First-principles data

At the DFT (r2SCAN) level, the O-site Cl dopant in amorphous InGaZnO (In/Ga/Zn = 2/3/1) (O site, pre-defect bonds 1.85/2.02 Å to Ga and 2.09 Å to In, EF = EC, vs. ½Cl2 and ½O2) (remark: a learned potential made the glass; not checked against measurements; one site in one model) shows a formation energy at charge +1 of 1.13 eV.